{"formula": "H atom in an interstitial site at the Σ9 (221) symmetric tilt grain boundary with tilt axis [1-10] in CsCl-type NiAl", "case": "solute concentration at the boundary of 1 atom/0.74 nm²", "xc": "GGA-PBEsol", "remark": "not checked against measurements", "lowest segregation energy relative to an interstitial site in bulk NiAl (negative = favored) [eV]": -0.53}